Calculated properties

PET-OMat-S (machine-learned potential) predicts that IrAgCu2Al4 in Cmm2 has a ΔH_f of -0.32 eV atom⁻¹.
PBEsol predicts that PtErSb in F-43m has a lattice parameter a of 6.522 angstrom, a volumetric mass density of 11.59 g/cm^3 and a ⟨d_NN⟩ of 2.824 angstrom.
SevenNet-0 (machine-learned potential) gives Ta3Co2Rh3 in Cmmm a shear modulus (VRH average) of 34.42 GPa, a Young's modulus (Voigt–Reuss–Hill average) of 97.91 GPa, a highest Γ-point phonon frequency of the simulation cell of 181.4 cm⁻¹, an enthalpy of mixing ΔH_mix from the Cmmm end members Ta3Rh5 and Ta3Co5 of 57.15 meV/atom, a ν (Hill average) of 0.422 and a longitudinal wave speed c_L in a polycrystal of 4.321 km s⁻¹.
PBEsol gives Mo3V3Ge2 in R32 an average volume per atom of 13.8 Å3/atom.
M11 gives SnC2O4 in C2/c a theoretical min. direct gap of 9.147 eV.
mBJ gives BiAl2SbO8 in Cmmm an electron effective mass of 0.30 m_e.
SevenNet-0+D3(BJ) (machine-learned potential) predicts that ZnCsSb in P6_3/mmc has a shear modulus (VRH average) of 8.53 GPa, a Young's modulus (Voigt–Reuss–Hill average) of 22.17 GPa, an elastic stiffness coefficient c11 of 43.75 GPa, an elastic stiffness coefficient c12 of 24.57 GPa, an elastic stiffness coefficient c13 of 7.78 GPa and an elastic stiffness coefficient c33 of 19.95 GPa.
TASK gives GdScO3 (gadolinium scandate) in Pnma a magnetization M of 1.40 μ_B/atom.
revTPSS gives AuPtNb2 in Cmmm a theoretical bandgap energy of 0.00 eV.
HSE06 gives TaTlF6 in R-3 (remark: doubtful) a hole effective mass (harmonic mean over directions) of 1.118 m_e.
HSE03 gives RuMgO4 in P2/c a DOS near E_F (about ±0.4 eV) of 0.374 states/eV per atom.
r2SCAN predicts that GaTaO4 in Pnc2 has a theoretical min. direct gap of 4.184 eV.
AM05 gives GaMgTlI2Br4 in C2 a theoretical bandgap energy of 1.92 eV.
r2SCAN gives Al5ScN6 in P31m (using the GaAl5N6 cell parameters) a theoretical min. direct gap of 4.665 eV.
HSE06 predicts that PdPtTi in P4/nmm has an average volume per atom of 15.3 Å3/atom.
LDA (VWN) predicts that YLuNi2Sb2 in P-4m2 (1 + 1 superlattice) (remark: doubtful: the gap is so narrow that the bands may be inverted) has a hole effective mass (harmonic mean over directions) of 0.230 m_e.